Simulation summary

compound & symmetry & theory & remark & conduction-band effective mass [m₀] & measured \\
\hline
Be2PN3 & Cmc21 & HSE06 with spin-orbit coupling where it matters, over all directions & - & 0.54 & - \\
α-Mg2GeO4 & - & r²SCAN, without spin-orbit coupling, over all directions & - & 0.40 & - \\
Pr2TeO6 & P212121 & HSE06 with spin-orbit coupling where it matters, over all directions & without spin-orbit coupling & 0.59 & - \\
GaAl2N3 & Cmc21 & HSE06 with spin-orbit coupling where it matters, over all directions & - & 0.30 & - \\
PbSb2O6-type SrSb2O6 & - & HSE06 with spin-orbit coupling where it matters, over all directions & - & 0.42 & - \\
Ca4ZnO5 & R-3m & r²SCAN+rVV10, without spin-orbit coupling, over all directions & - & 0.68 & - \\
Ag8Cd16Al7SbS32 & I-42m & r²SCAN, without spin-orbit coupling, over all directions & - & 0.27 & - \\
Sr2Nb2O7 & Cmc21 & HSE06 with spin-orbit coupling where it matters, over all directions & - & 1.32 & - \\
GaCrTeO6 & P42nm & r²SCAN+rVV10 & - & 0.76 & - \\
Ca2V3O8 & C2/m & r²SCAN+rVV10 & - & 2.19 & - \\
CaBiO3 & P21/c & HSE06 with spin-orbit coupling where it matters, over all directions & - & 0.58 & - \\
MgZrO3 & R3c & r²SCAN+rVV10 & - & 2.12 & - \\
monoclinic AlNbO4 & C2/m & r²SCAN+rVV10 & - & 1.52 & - \\
CdS & P63mc & r²SCAN+rVV10 & - & 0.16 & CdS (phase not stated): electron mass 0.2 m_e (isotropic) \\
tetragonal perovskite NaTaO3 & - & r²SCAN+rVV10, without spin-orbit coupling, over all directions & - & 0.46 & - \\
Ba3SiO5 & I4/mcm & r²SCAN, without spin-orbit coupling, over all directions & - & 1.82 & - \\
BaZr2O5 & Pnma & HSE06 with spin-orbit coupling where it matters, over all directions & - & 2.35 & - \\
zinc-blende AlP & F-43m & r²SCAN+rVV10 & - & 0.33 & - \\
BeGeN2 & Pna21 & HSE06 with spin-orbit coupling where it matters, over all directions & - & 0.38 & - \\
BaCu2SnS4 & P3121 & r²SCAN, without spin-orbit coupling, over all directions & - & 0.19 & - \\
ScVO4 & Cmcm & HSE06 with spin-orbit coupling where it matters, over all directions & - & 1.11 & - \\
PbSb2O6-type CaSb2O6 & P-31m & HSE06 with spin-orbit coupling where it matters, over all directions & - & 0.41 & - \\
CaCu2O4 & I41/a & HSE06 with spin-orbit coupling where it matters, over all directions & - & 2.11 & - \\
Cs4TlBr6 & P4/mnc & r²SCAN+rVV10 & - & 0.62 & - \\
wulfenite (PbMoO4) & I41/a & HSE06 with spin-orbit coupling where it matters, over all directions & - & 1.11 & - \\
In3TaO7 & P-1 & HSE06 with spin-orbit coupling where it matters, over all directions & - & 0.32 & - \\
Ti3GeO8 & C222 & r²SCAN, without spin-orbit coupling, over all directions & - & 1.05 & - \\
Cu2CdSiS4 & Pmn21 & r²SCAN+rVV10, without spin-orbit coupling, over all directions & - & 0.24 & - \\
dolomite-type MgSn(BO3)2 & - & HSE06 with spin-orbit coupling where it matters, over all directions & - & 0.71 & - \\
TlAsO3 & R-3 & HSE06 with spin-orbit coupling where it matters, over all directions & - & 0.87 & - \\
Ba5Bi3O & I4/mcm & HSE06 with spin-orbit coupling where it matters, over all directions & without spin-orbit coupling & 1.44 & - \\
BiPS4 & Ibca & r²SCAN+rVV10, without spin-orbit coupling, over all directions & - & 0.49 & - \\